DFT results

crystal  symmetry  case  theory  remark  result
GeSiO4  Cmmm  under +2% of biaxial strain in the (001) plane ({001} on the underlying tetragonal axes)  PBEsol  -  unit cell dimension a 6.183 angstrom; b-axis length 6.252 angstrom; unit-cell edge length c 2.754 angstrom
Ag3 Ca3 P2 Sb1  P6̄2m  -  r²SCAN  -  theoretical VBM–CBM gap 0.00 eV
Be1 O2 Zn1(112̄0) surface  P3m1  8.9 Å film  PBE  -  electron affinity (EA) 3.54 eV
BSb  -  (110) film, about 8 Å thick, with N for the outermost Sb  PBE  -  theoretical VBM–CBM gap 0.00 eV
Li1 Pd1  -  (112̄0)-cut slab, about 10 Å thick  PBEsol  -  unit cell dimension a 4.143 angstrom; b-axis length 4.748 angstrom; average nearest-neighbour interatomic distance 2.575 angstrom; out-of-plane distance between the outermost atoms 8.852 angstrom
Nb1 Te4 W1  P6̄m2  neutral Nb antisite on the Te site (next to 3 W), 24-atom cell  PBE  -  mean density of states in a window of roughly ±0.4 eV centred on E_F 0.510 states/eV per atom
Cd1 O2 Zn1  P3m1  substitutional N impurity at the O site (site 2 of 8), 12.5% N  r²SCAN  doubtful: the moment doesn't fit the electron count, so bands are partly filled on this k-mesh  theoretical energy gap between occupied and unoccupied states 0.000 eV
beta-Cu₂HgI₄(101) surface  -  11.1 Å film  PBE  -  VBM depth below vacuum 5.28 eV